{"compound": "NaNbS₃", "space_group": "R3c", "method": "HSE06", "computed E_g^dir [eV]": 1.424}